Computed values

* O_Al defect 5.5 Å beneath the Al-terminated (110) surface of γ-TiAl, indices with respect to the four-atom unit cell, O leaves the site during geometry optimization: RPBE on rescaled rev-vdW-DF2 geometries (remark: the same calculation in rev-vdW-DF2 missed its lab check on pure metals) substitutional formation energy E_f (μ_O from gaseous H2O minus H2, μ_Al from bulk solid Al) 0.86 eV
* the gas-phase dissociation Mo(NH2)⁻ → Mo⁻ + NH2: ωB97M-V//ωB97X-D3(BJ) (remark: not checked against measurements) dissociation energy at 0 K 2.75 eV
* surface reaction HCOOH(ads) → COOH(ads) + H(ads) on Cp-covered Mo(110) (2.3 Cp nm⁻²), lateral cell area: 1.75 nm²: harmonic transition-state theory on RPBE//rev-vdW-DF2 (remark: any barrier to entering the layer is left out) log10 of the unblocked reaction probability per gas-surface encounter at 300 °C (no blocking by the layer) -2.2
* zinc blende Zn0.67Mg0.33O with uncompensated vacancies on 6.25% of the O sites, zero stress, one Zn32Mg16O45 special quasirandom structure (SQS): r²SCAN+rVV10 V/N_cation 22.77 Å3
* diamond cubic Si (Fd-3m), interstitial N, charge -1, atom: Si with 1 N at 1.64 Å and 3 Si at 2.31 to 2.34 Å, 1.6 Å from the defect: HSE06 ΔSCF on r²SCAN geometries (remark: such values missed their lab check; one k-point can split like atoms by about 0.3 eV; the frozen core may make Si's shifts 10 to 20% too large) binding-energy shift of the Si 2p photoemission peak from its position in the defect-free material -0.70 eV
* the gas-phase dissociation AsCl2 → AsCl + Cl: B2GP-PLYP-D3(BJ)//ωB97X-D3(BJ) (remark: not checked against measurements) bond cleavage energy at 0 K 3.10 eV
* 4H-silicon carbide, point defect Mg_Si, 4H polytype, charge -1, spin 1/2, on the quasi-cubic site of Si, about Cs symmetry, nucleus: C with 4 Si at 1.87 to 1.90 Å, 5.92 Å from the atom with the most spin, mean of 2 alike: hybrid DFT (HSE06) ¹³C isotropic hyperfine parameter a_iso 2.08 MHz, b(¹³C) (where A∥ = a + 2b) 2.63 MHz, local spin population from Voronoi analysis 0.021 electrons, p contribution to the site's PAW-sphere spin magnetisation 0.014 electrons
* an isolated pair of neutral Hg and Pb atoms, lowest electronic state found, relative to the separate atoms: scalar-relativistic Hartree-Fock (remark: not checked against measurements) pair potential V(r) at r = 0.45 Å 8459.3 eV, pair potential V(r) at r = 0.5 Å 5916.0 eV, pair potential V(r) at r = 0.6 Å 3154.9 eV, pair potential V(r) at r = 0.7 Å 1809.0 eV, pair potential V(r) at r = 0.8 Å 1078.1 eV, pair potential V(r) at r = 0.9 Å 664.6 eV